DFT results

CO2 in P42/mnm, started as P41212; DFT (r2SCAN) (remark: doubtful: it includes the strain energy of another functional's geometry); relative energy vs. the P42/mnm polymorph: -0.11 meV per atom
carbon diselenide in P-3m1; RPA@r2SCAN; relative energy vs. the P42/mnm polymorph: 784.9 meV per atom